Formula	Case	Method	Remark	Isotropic part of the ¹¹⁵In hyperfine interaction [MHz]	b(¹¹⁵In) (A∥ = a + 2b) [MHz]
c-indium oxide	iridium-for-indium substitution, charge +3, spin 3/2, on the In site with 6 O at a mean 2.18 Å, about S6 symmetry, nucleus: In with 6 O at 2.11 to 2.27 Å, 3.88 Å from the atom with the most spin, mean of 6 alike	DD-PBE0 on HSE06 geometries	the isotropic part lacks core polarization	-6.81	0.58
indium phosphide	nitrogen-for-phosphorus substitution complexed with the indium vacancy, charge -2, spin 1/2, about Cs symmetry, nucleus: In with 4 P at 2.55 to 2.58 Å, 2.56 Å from the atom with the most spin, mean of 2 alike	PBEsol on HSE06 geometries	the isotropic part lacks core polarization	-61.5	-1.41